DFT results

| Crystal | Space group | System | Method | Remark | Result |
|---|---|---|---|---|---|
| MgRuNiGa intermetallic | Pmmm | - | r²SCAN+rVV10 | - | density of electronic states g(E) within roughly 0.4 eV on either side of the Fermi level 0.529 states/eV per atom |
| B₅N₄P | I4̄ | (100)-oriented surface, film thickness 9.0 Å | r2SCAN meta-GGA | - | E_vac − E_CBM 3.6 eV |
| LaAgGa2Al | I-4m2 | neutral Ag interstitial, 25-atom cell, from the pure elements | PET-OMat-S (machine-learned potential) | - | ΔE_f 2.5 eV |
| Hf₃RhCoCuAl₃ | P6̄ | - | WC | - | density of electronic states g(E) within roughly 0.4 eV on either side of the Fermi level 0.423 states/eV per atom |
| Li2MgZnN2 | R3m | - | r²SCAN+D4 | - | hole effective mass (harmonic mean over directions) 0.520 mₑ |
| Pt₃Pd₂Zn₄ intermetallic | P3̄m1 | (112̄0)-oriented surface, film thickness 8.5 Å | r2SCAN meta-GGA | - | calculated VBM–CBM gap 0.0 eV |
| chalcopyrite ZnSnSb₂ | - | Hf replacing Zn (Hf_Zn), site fraction 1/8 | r2SCAN meta-GGA | - | a 6.365 Å; unit-cell parameter c 12.75 Å; average of the 4 shortest interatomic distances from the doping site 2.780 Å; relative change in volume per atom 2.302 % |
| AgCrTe2 | R-3m | (10-10) surface, 4.5 Å film | r2SCAN meta-GGA | - | density of electronic states g(E) within roughly 0.2 eV on either side of the Fermi level 0.354 states/eV per atom; DOS spin polarization near E_F 71.30 %; maximum site-projected spin moment 4.022 Bohr magnetons |
| RuFeP₄ (ruthenium iron phosphide) | P2/m | - | GGA-PBEsol | - | VRH shear modulus G 154.2 GPa; Hill-averaged Young's modulus 368.9 GPa; Hill-averaged Poisson ratio 0.196; longitudinal sound velocity v_l (polycrystalline) 8.362 km s⁻¹; polycrystalline shear wave velocity 5.143 km s⁻¹ |
| ScHf₄N₄ (scandium hafnium nitride) | I4/m | (001)-oriented surface, film thickness 6.7 Å | HSE06 hybrid DFT | doubtful: it includes the strain energy of another functional's geometry | surface energy σ 1.6 J/m2 |
| CaMgY2Au4 | R-3m | Zr substituting for Ca, 1 in 4 | N12 | - | energy of substitution 0.4 eV |
| LaNi₄Zn₂ intermetallic | I4/mmm | (100)-oriented surface, film thickness 9.3 Å | HSE06 hybrid DFT | - | work function 3.8 eV |
| Nb₅In₂ intermetallic | C2/m | (100)-oriented surface, film thickness 14.9 Å | r²SCAN+SOC | doubtful: it includes the strain energy of another functional's geometry | surface energy σ 2.0 J/m2 |
| Cs2SCl4Br2 | I4/mmm | (101) surface, 11.9 Å film | PET-OMat-S (machine-learned potential) | - | surface energy σ 0.0 J/m2 |
| MgCd₄HgS₆ (magnesium cadmium mercury sulfide) | Cm | neutral antisite Hg on the Cd sublattice (Hg_Cd) (site 1 of 4), 36-atom supercell, elemental reference states | SevenNet-0 (machine-learned potential) | - | ΔE_f 1.1 eV |
| MoVS₃Se | P3m1 | neutral S vacancy (Vac_S) (site 3 of 6), 36-atom host supercell | r²SCAN+D3(BJ) | - | average outward relaxation of the first-neighbor shell around the defect 0.450 Å; displacement d_max of the most displaced host atom 1.675 Å |
| PbHfO₃ (lead hafnium oxide) | P1̄ | N replacing O (N_O) (next to 3 Hf), site fraction 1/18 | GGA-PBEsol | doubtful: it relaxed to a cell whose proportions differ from the given one's by over 8% | energy of substitution 4.8 eV |
| VSe₂ (vanadium selenide) | P6̄m2 | 2D sheet, 4L | r²SCAN+rVV10 | - | maximum site-projected spin moment 1.121 Bohr magnetons |
| orthorhombic TlO4Cl | Pnma | (001) surface, 3.7 Å film | HSEsol+SOC | - | calculated smallest valence-to-conduction band gap at the same k-point 5.557 eV |
| Sr₃Ag₉In₂ intermetallic | C2/m | Ba replacing Sr (Ba_Sr) (18-fold site), site fraction 1/6 | r2SCAN meta-GGA | - | energy of substitution -0.1 eV |
| Sn5Ge2Si3 | Imm2 | neutral Ge vacancy (site 1 of 2), 30-atom cell | HISS | - | density of electronic states g(E) within roughly 0.4 eV on either side of the Fermi level 0.124 states/eV per atom |
| LiSrBi intermetallic | P4/nmm | (100)-oriented surface, film thickness 9.6 Å | HSE06 hybrid DFT | - | calculated smallest valence-to-conduction band gap at the same k-point 0.740 eV |
| Ag₂SiSe₃ | Cm | - | GGA-PBEsol | - | density of electronic states g(E) within roughly 0.4 eV on either side of the Fermi level 0.144 states/eV per atom |
| Pt₃Au₂Cu₄ intermetallic | C2/m | (100)-oriented surface, film thickness 4.0 Å | PET-MAD-S 1.6 (machine-learned potential) | - | surface energy σ 1.7 J/m2 |